Computed values

formula & system & theory & Zr-F bond length (bond that breaks during the reaction) [Å] & Mayer bond order of the reaction's scissile Zr–F bond & Al-H bond length (bond that breaks during the reaction) [Å] & Mayer bond order of the reaction's scissile Al–H bond & Zr-H internuclear distance for the bond formed in going from reactants to products [Å] & Zr-H MBO (bond formed on reaction) \\
\hline
the reactant complex of the gas-phase ligand exchange ZrHF3 + AlH3 → ZrH2F2 + AlH2F & singlet & ωB97X-D3(BJ) & 1.90 & 0.94 & 1.66 & 0.65 & 2.16 & 0.29 \\